First-principles data

| formula | symmetry | method | result |
|---|---|---|---|
| GaHf4Si | #124 | r2SCAN | computed bandgap energy 0.00 eV |
| MgY3N(2 1 0) | #221 | r2SCAN | workfunction 2.88 eV |
| A15 Nb3Sb | - | r2SCAN | shear modulus of elasticity 87 GPa; Young's modulus E 225 GPa |
| MgHgZn2Se4 | I-42m | HSE06 | computed lowest direct bandgap 1.93 eV |